Computed values

CrRh$_{2}$Pb (No. 139)
functional: DFT (PBEsol)
net spin moment: 0.00 μB/atom

YTi$_{2}$S$_{4}$I (No. 123), -2% biaxial strain parallel to (001)
functional: DFT (PBEsol)
volume: 23.8 Å3/atom

YIrAgAl5 (C2/m), +1% uniaxial strain along [010]
functional: DFT (PBEsol)
DOS within ~0.4 eV of E$_{F}$: 0.345 states/eV per atom
E$_{strained}$ − E$_{unstrained}$: 0.728 meV atom⁻¹
stress along the uniaxial loading direction (positive for tension): 1.156 GPa

TiTa2NbO8 (C222)
functional: TPSS
computed E$_{gap}$: 0.00 eV

Mg$_{2}$FeTaN$_{4}$ (No. 10)
functional: PBEsol+DMFT
remark: not the ground state
largest screened d-shell local moment in the paramagnetic phase: 1.009 μB
instantaneous d-shell moment (maximum over sites): 1.673 μB
mass enhancement factor: 3.533

NbW$_{3}$S$_{7}$Se (No. 156), +1.5% biaxial strain parallel to (0001)
functional: optB88-vdW
DOS within ~0.4 eV of E$_{F}$: 0.210 states/eV per atom

Mn$_{2}$CuF$_{6}$ (No. 136)
functional: PBE+U
enthalpy of formation: -2.58 eV/atom

Sr2ZrO2S2 (I4/mmm)
functional: DFT-LDA
orientationally averaged effective hole mass (harmonic average): 0.467 mₑ
G$_{H}$: 59.34 GPa
Young's modulus E in the Hill approximation: 148.2 GPa
elastic stiffness coefficient c$_{11}$: 239.7 GPa
elastic stiffness coefficient c$_{12}$: 82.24 GPa

YRuPt (No. 74)
functional: optB88-vdW
DOS within ~0.2 eV of E$_{F}$: 0.735 states/eV per atom

ordered Na$_{0.25}$Li$_{0.75}$O (No. 2), P-1 ordered phase, 56% dissimilar pairs
functional: SevenNet-0+D3(BJ) (machine-learned potential)
compression modulus: 54 GPa

CdScPS (R3m)
functional: PET-OMAD-S (machine-learned potential)
frequency of the lowest Γ-point optical mode (negative values denote imaginary frequencies): 37.38 cm⁻¹

AgCu$_{2}$ (No. 63)
functional: DFT (PBEsol)
computed E$_{gap}$: 0.00 eV

Pb$_{2}$BiNbO$_{6}$ (No. 12)
functional: DFT (PBEsol)
average distance from the Pb site to its 5 nearest neighbors: 2.545 Å

V$_{4}$Mo$_{3}$Fe (No. 123)
functional: SevenNet-0 (machine-learned potential)
remark: without LO-TO splitting
ω$_{max}$(Γ): 239 cm⁻¹

CuScOTe (P4/nmm)
functional: DFT (PBEsol)
volume: 16.3 Å3/atom

K2Cd2STeSe (Cm), -0.75% biaxial strain in the (001) plane
functional: PBE0
computed direct band gap: 2.831 eV

Li$_{12}$As$_{2}$BiP (No. 44), -3.6% strain along the [010] axis, no transverse cell relaxation
functional: PBEsol+D3(BJ)
conduction-band effective mass: 0.27 mₑ

SrAuGa$_{6}$ (No. 123)
functional: rSCAN
volume: 20.2 Å3/atom

zinc zirconate (No. 140)
functional: rigid-ion Morse (force field)
volume: 12.9 Å3/atom

Zn6Te5Se (C2/m)
functional: DFT (PBEsol)
DOS within ~0.4 eV of E$_{F}$: 0.421 states/eV per atom

SnGe$_{4}$C (No. 8)
functional: DFT (r2SCAN)
shortest C–X distance (X in the first shell): 1.993 Å
distance from carbon to the furthest atom in its first coordination sphere: 2.211 Å

YOF (R-3m), on the lattice of BiOF
functional: DD-r²SCANH
computed direct band gap: 7.763 eV

Sc3Rh2Pt (P4/mmm), -3% biaxial strain in the (001) plane
functional: r²SCAN+SOC
remark: doubtful: the k-mesh, or the interpolation on it, may be too coarse
DOS within ~0.2 eV of E$_{F}$: 0.380 states/eV per atom
E$_{strained}$ − E$_{unstrained}$: 22.22 meV atom⁻¹
⟨σ$_{∥}$⟩ (tension positive): -5.133 GPa

Rb$_{2}$Au$_{6}$SnSi (No. 160)
functional: DFT (r2SCAN)
volume: 25.6 Å3/atom